{"compound": "MgLaSn₂", "space_group": "P4/mmm", "method": "optPBE-vdW", "volume per atom [Å3/atom]": 27.5}
{"compound": "Ti2PdNi3Al2", "space_group": "P-4m2", "method": "AM05", "volume per atom [Å3/atom]": 13.0}
{"compound": "AlBP₂", "space_group": "P3m1", "system": "at 10 gigapascals", "method": "mBEEF", "volume per atom [Å3/atom]": 14.6}
{"compound": "Y3PdZn2", "space_group": "P-3m1", "method": "HSE12s", "volume per atom [Å3/atom]": 22.7}
{"compound": "Si₅C₃", "space_group": "I4̄2m", "system": "+1.5% uniaxial strain parallel to [001]", "method": "Tersoff (force field)", "volume per atom [Å3/atom]": 12.6}
{"compound": "LiCu₃", "space_group": "Pmm2", "method": "DFT (r2SCAN)", "volume per atom [Å3/atom]": 11.6}
{"compound": "BaPd2Zn", "space_group": "R-3m", "method": "BEEF-vdW", "volume per atom [Å3/atom]": 24.4}
{"compound": "Zn₄SSe₂Te", "space_group": "R3m", "method": "DFT-PBEsol", "volume per atom [Å3/atom]": 18.7}
{"compound": "Cr₃Bi₂", "space_group": "R3̄m", "method": "OFR2", "volume per atom [Å3/atom]": 18.1}
{"compound": "Ti₄WRu₃", "space_group": "P4/mmm", "method": "DFT (r2SCAN)", "volume per atom [Å3/atom]": 14.8}
{"compound": "Ca₃AtI₅", "space_group": "R3", "method": "PET-MAD-S 1.6+D3(BJ) (machine-learned potential)", "volume per atom [Å3/atom]": 40.8}
{"compound": "Cd4SSeTe2", "space_group": "P3m1", "method": "DFT-PBEsol", "volume per atom [Å3/atom]": 30.1}